Computed values

At the DFT (r2SCAN) level, the (010) surface of Ta8MoGa2Ge in Cccm shows an E_surf of 2.10 J m-2.

At the r2SCAN+rVV10 level, the (0 0 1) face of barium bismuth oxide Ba4Bi2O in I4/mmm shows an ionisation energy of 3.07 eV.

At the r2SCAN+rVV10 level, Ge3SiS8 in P-42m shows a mean atomic volume of 21.9 Å³/atom.

At the DFT (r2SCAN) level, the lutetium hafnium oxide Lu4HfO8 in Cmc21 shows a crystallographic density D_x of 8.46 g/cc, an energy above the lowest-energy combination of other phases of 52 meV atom⁻¹ and an atomisation energy per atom of 7.37 eV per atom.